DFT results

| Compound | Symmetry | Case | Theory | Result | lab value |
|---|---|---|---|---|---|
| Al₂CS | No. 166 | - | DD-RSH-CAM | calculated energy by which the lowest direct gap exceeds the band gap with the DD-RSH-CAM functional 0.70 eV | - |
| ThB12 | Fm-3m | - | r2SCAN | mean atomic volume 8.4 Å^3/atom | - |
| GeLaNi₄ | No. 65 | - | r2SCAN | average formation energy E_f for a vacancy set 0.94 eV | - |
| Cu16Cd7CoSn8Te16S16 | Fmm2 | (111) surface | r2SCAN+rVV10 | surface energy γ 0.50 J/m2 | - |
| Se₂Sn₃Te | No. 164 | - | rev-vdW-DF2 | mean atomic volume 28.9 Å^3/atom | - |
| Al2Si2O7 | C2/c | - | r2SCAN | ε_STH − ε_VBM 2.47 eV; self-trapped hole (STH) binding energy 0.947 eV | - |
| B2 PtSc | - | (111) facet | r2SCAN+rVV10 | surface energy γ 1.72 J/m2 | - |
| In₁₁MgO₄₈W₁₂ | No. 38 | - | r2SCAN+U | enthalpy of formation -2.11 eV atom⁻¹ | - |
| Cl₂Er₂Sb | No. 164 | - | r2SCAN+D4 | mean atomic volume 27.2 Å^3/atom | - |
| Sr2YTaO6 | I4/m | - | an optimally tuned hybrid (PBE-based, with a spin-orbit correction) | calculated band gap indirectness (E_dir − Eg) from the optimally tuned hybrid 0.03 eV | - |
| defect chalcopyrite zinc aluminum selenide | - | - | r2SCAN+rVV10 | crystallographic density Dx 4.35 g/cc; energy relative to the most stable decomposition products -29 meV/atom; cohesive energy Ec 3.83 eV atom⁻¹ | density = 4.37 g/cm³ (chalcopyrite type) |
| Ni5Si2 | P4/mmm | (101) surface, no spin | r2SCAN | electron work function 4.42 eV | - |
| IrTi₅ | No. 65 | - | r2SCAN | calculated band gap 0.00 eV | - |
| F₇Mg₂Na₃ | No. 139 | - | HSE06 | calculated band gap 8.28 eV | - |
| InN | F-43m | interstitial Zn | r2SCAN | binding energy Eb of one inserted Zn atom -2.33 eV; insertion voltage for a single Zn atom -1.16 V; volume change on inserting one Zn atom 18.0 Å³; Δμ_tot of the cell upon incorporation of a single Zn atom 0.00 μ_B | - |
| Sr2CaAlO4F | Ima2 | (110) surface | r2SCAN | surface energy γ 1.00 J/m2 | - |